Simulation summary

Within GGA-PBE, Ta2NbVO10 (Pm) is found to have a Nb–neighbour distance averaged over the 5 closest atoms of 1.935 Å and a V–neighbour distance averaged over the 5 closest atoms of 1.825 Å.